Simulation summary

clean NiAl(110) slab, surface Ni atom (bonded to 6 Al and 4 Ni, and to W of the adsorbate; 0.2 Å below the adsorbate-free surface's top heavy atom) beside intact adsorbed WCl5, surface coverage 1.08 nm⁻² by r2SCAN on r2SCAN+rVV10 geometries (remark: may include a change of magnetic state) → final-state partial charge on Ni from Bader analysis, including the charge of the core hole -1.33 e, Ni local spin moment in the core-ionized state -0.04 μ_B